DFT results

formula  space group  method  result
Pt5ZnGe  P4/mmm  r2SCAN meta-GGA  bulk modulus 215 GPa
tetragonal Li₂CuSn₂  I4₁/amd  r2SCAN+rVV10  redness a* less yellowness b* 13
orthorhombic Na₂PdP  Cmcm  r2SCAN meta-GGA  contrast of the reflectance between polarisations at 633 nm 31 points
orthorhombic barium metaniobate (BaNb₂O₆)  Pbam  r2SCAN meta-GGA  shear modulus 61 GPa; Young's modulus 158 GPa